DFT (LDA) run on Sc5Ru4Au(110) surface [#123], slab thickness = 9.1 Å finished: density of states within about 0.2 eV of the Fermi level = 0.859 states/eV per atom
hybrid DFT (HSE06) run on Hg2ZnSTe2 [#8], antimony on the tellurium site (SbTe) (site 2 of 4), on 1 of 12 sublattice sites (remark: doubtful: the moment doesn't fit the electron count, so bands are partly filled on this k-mesh) finished: calculated gap between filled and empty levels = 0.000 eV, net spin moment of the cell = 0.511 μB, largest spin moment on one atom = 0.097 μB
r2SCAN+D3(BJ) run on YPd7Si2(100) surface [#139], slab thickness = 4.0 Å finished: density of states within about 0.2 eV of the Fermi level = 0.432 states/eV per atom
SOGGA run on HfSnPtSe6 [#146], freestanding sheet, 3 ML finished: ionization energy = 5.66 eV
PBEsol+D3(BJ) run on AlPS4 [#12], neutral phosphorus interstitial (P_i), 48-atom simulation cell (remark: doubtful: the result may have an error that comes from the set-up or the analysis) finished: largest spin moment on one atom = 0.197 μB
hybrid DFT (HSE06) run on Rb2PBr5, (100) film, about 12 Å thick (on the ordered crystal's own axes), with I for the outermost Br finished: electron affinity = 3.44 eV
TM run on SrMgPtGa2(100) surface [#44], slab thickness = 4.4 Å (remark: doubtful: it includes the strain energy of another functional's geometry) finished: surface energy = 1.02 J/m²
hybrid DFT (HSE06) run on Mg2ZnS2Se [#36], copper on the zinc site (CuZn), on 1 of 8 sublattice sites finished: calculated widest gap near the Fermi level = 2.278 eV, calculated gap between filled and empty levels = 1.389 eV, net spin moment of the cell = 1 μB, largest spin moment on one atom = 0.517 μB
OFR2 run on Ba3Sr3Ge2O2 [#166] finished: volume = 27.5 Å³ per atom
r2SCAN+SOC run on Rb2NaIrBr6(10-10) surface [#164], slab thickness = 19.1 Å finished: surface energy = 0.11 J/m²
hybrid DFT (HSE06) run on La4InGa3(11-20) surface [#166], slab thickness = 13.3 Å (remark: doubtful: it includes the strain energy of another functional's geometry) finished: surface energy = 0.94 J/m²
hybrid DFT (HSE06) run on Nb3Al2 [P4/mbm], (100) surface, 7.0 Å film finished: density of states within about 0.2 eV of the Fermi level = 0.634 states/eV per atom